Simulation summary

At the B3LYP level, GaAlBN3 (space group P3m1) shows a computed band gap of 4.8 eV.

Measurements on unstrained AlAs (F-43m) find a smallest direct gap of 3.02 eV (298 K, at zone centre). According to GW (G0W0 from PBE), B3 aluminum arsenide (on the lattice of GaAs) has a computed smallest direct gap of 3.054 eV.

When NiTiO3 (ilmenite, R-3) is measured, the ordered moment is 2.25 μB (for Ni). According to PBE+U, NiTiO3 (space group R3c) has a largest spin moment on one atom of 1.699 μB.

According to r²SCAN, MgZnSi2O6 (space group Pmc21) (remark: doubtful: it includes the strain energy of another functional's geometry) has a formation energy of -2.6 eV per atom.

According to PBE, Hf2KLaO6 (space group No. 225) (remark: doubtful) has a hole mass (harmonic mean over directions) of 1.396 m_e.

At the MACE-MPA-0 (machine-learned potential) level, GaLuSb (space group No. 74) (remark: doubtful: it relaxed to a cell whose proportions differ from the given one's by over 8%) shows a shear modulus (Hill average) of 17.25 GPa and a Young's modulus (Hill average) of 45.88 GPa.

At the PET-OMat-S (machine-learned potential) level, Ag2Au3Pt (space group No. 99) shows a bulk modulus of 130 GPa.

At the PBEsol level, Cu3PSb (space group No. 25) shows a volume of 17 Å³ per atom.

At the SevenNet-l3i5 (machine-learned potential) level, hexagonal close-packed aluminum (-0.8% biaxial strain in the (0001) plane) shows an energy relative to the unstrained cell of 0.765 meV/atom and a mean in-plane stress, positive in tension of -0.973 GPa.

According to PBE+U, Al3Ca2EuSi3 (space group No. 194) has a formation energy of -0.4 eV per atom.

At the PBE+D3(BJ) level, S3SeW2 (space group No. 164) (P-3m1 order with 5% unlike pairs) shows a density of 8.345 g/cm³, a mean distance to the nearest neighbour of 2.430 Å, a lattice constant a of 3.184 Å and a lattice constant c of 24.61 Å.

At the r²SCAN level, GeHfO8Si2 (space group No. 47) shows a volume of 9 Å³ per atom.

According to PBE, a nanosheet of Bi2Te3 (bismuth(III) telluride) (-1% biaxial strain in its plane) has a computed band gap of 1.0 eV.

At the LDA level, YNbO4 (yttrium niobate) (space group No. 13) (remark: doubtful: it includes the strain energy of another functional's geometry) shows a formation energy of -3.6 eV per atom.

According to LDA, PdAl (space group Pm-3m) (on the lattice of PdCu) has a density of states within about 0.2 eV of the Fermi level of 0.292 states/eV per atom and a mean Fermi velocity of 10.20 10⁵ m/s.

According to LDA, Pb6SSe3Te2 (space group Pm) has a volume of 28 Å³ per atom.